compound  space group  system  theory  remark  result
AlInZnS4  I-4, no. 82  cell parameters taken from ZnGaAlS4  HISS  -  calculated smallest direct gap 4.043 eV
SnSeTe  P3m1, no. 156  -  HSE03  -  calculated band gap 0.00 eV
IrLa2Te  R-3m, no. 166  -  HSE06  -  elastic constant C13 48.52 GPa; elastic constant C33 107.1 GPa; elastic constant C44 33.49 GPa; Poisson's ratio (Hill average) 0.302; longitudinal speed of sound in a polycrystal 3.615 km/s; transverse speed of sound in a polycrystal 1.926 km/s
NbTa4MoC6  P3m1, no. 156  -  PBEsol  without LO-TO splitting  top optical phonon 687 cm-1
B7P2As3Sb2  R3m, no. 160  -  r2SCAN  without LO-TO splitting  top optical phonon 779 cm-1
Al2ScN3  I-4m2, no. 119  [100] axis strained by -2.25%, remaining dimensions unchanged  PBEsol  -  calculated smallest direct gap 2.261 eV
Zn2Y2AsSbO2  P4mm, no. 99  -  PET-MAD-S 1.6 (machine-learned potential)  -  lowest optical phonon at the zone centre (negative if imaginary) 49.93 cm⁻¹; mean lattice thermal conductivity at 300 K 2.776 W/(m K); lattice thermal conductivity across the c axis at 300 K 3.635 W/(m K); lattice thermal conductivity along the c axis at 300 K 1.059 W/(m K); mean lattice thermal conductivity at 300 K with a single isotope of each element 2.785 W/(m K)
AgCd2GaSe4  I-42m  -  LDA  without LO-TO splitting  top optical phonon 247 cm-1
Pd2Au  C2/c  -  PBEsol  -  electron-phonon coupling constant λ 0.348; electrons' mean free path at 300 K 8.666 nm
B7N6P  R3m, no. 160  -  HSE06  -  density of states within about 0.4 eV of the Fermi level 0.043 states/eV per atom
Ti2W2Ta  I4/mmm, no. 139  cell parameters taken from TaW2Mo2  PBEsol+SOC  -  density of states within about 0.2 eV of the Fermi level 1.293 states/eV per atom
CsSnGaF6  P1  -  r2SCAN  doubtful: this method may have relaxed the cell to another structure than the given one  calculated smallest direct gap 5.295 eV